Compound	Symmetry	Method	Result
WCoGe	Pnma	MACE-MPA-0 (machine-learned potential)	compression modulus 239 GPa
Li3VO4	I-42m	PET-OMat-S (machine-learned potential)	C44 51.09 GPa; Poisson's ratio ν$_H$ in the Hill approximation 0.251; longitudinal acoustic velocity (polycrystalline average) 6.728 km s⁻¹; polycrystalline shear wave velocity 3.881 km s⁻¹; elastic-constant Debye temperature T$_D$ 577.5 K